{"formula": "GaSb", "sg": "F-43m", "case": "in uniaxial strain normal to (110), lateral lattice held", "xc": "HSE06 on r²SCAN geometries", "remark": "on a coarse k-mesh that may miss the band edges", "band gap (at r2SCAN's highest stress) [eV]": 0.00}
{"formula": "aluminum arsenide (AlAs)", "sg": "F-43m", "case": "in shear on (001) along [100], other stresses relaxed", "xc": "HSE06 on r²SCAN geometries", "remark": "on a coarse k-mesh that may miss the band edges", "band gap (at r2SCAN's highest stress) [eV]": 0.00}
{"formula": "InAs", "sg": "F-43m", "case": "in shear on (001) along [110], other stresses relaxed", "xc": "HSE06 on r²SCAN geometries", "remark": "on a coarse k-mesh that may miss the band edges", "band gap (at r2SCAN's highest stress) [eV]": 0.00}
{"formula": "lithium fluoride (LiF)", "sg": "Fm-3m", "case": "in tension along [100], other stresses relaxed", "xc": "HSE06 on r²SCAN geometries", "remark": "past the first instability in r2SCAN; on a coarse k-mesh that may miss the band edges", "band gap (at r2SCAN's highest stress) [eV]": 10.54}
{"formula": "calcium oxide (CaO)", "sg": "Fm-3m", "case": "in tension along [100], other stresses relaxed", "xc": "r2SCAN meta-GGA", "remark": "on a k-mesh that may miss the band edges; past the first instability in r2SCAN", "computed band gap (at 10% tensile strain) [eV]": 4.11, "computed band gap (at 12.5% tensile strain) [eV]": 4.11, "computed band gap (at 15% tensile strain) [eV]": 4.08, "computed band gap (at 17.5% tensile strain) [eV]": 3.85, "computed band gap (at 20% tensile strain) [eV]": 3.64, "computed band gap (at 22.5% tensile strain) [eV]": 3.44}
{"formula": "AlSb", "sg": "F-43m", "case": "in tension along [111], other stresses relaxed", "xc": "HSE06 on r²SCAN geometries", "remark": "on a coarse k-mesh that may miss the band edges", "band gap (at r2SCAN's highest stress) [eV]": 0.31}
{"formula": "Ge3N4", "sg": "P63/m", "case": "β-Si3N4-type structure, in tension along [0001], other stresses relaxed", "xc": "r2SCAN meta-GGA", "remark": "on a k-mesh that may miss the band edges", "computed band gap (at 12.5% tensile strain) [eV]": 1.14, "computed band gap (at 15% tensile strain) [eV]": 0.86, "computed band gap (at 17.5% tensile strain) [eV]": 0.61, "computed band gap (at 20% tensile strain) [eV]": 0.42, "computed band gap (at 22.5% tensile strain) [eV]": 0.22, "computed band gap (at 25% tensile strain) [eV]": 0.00}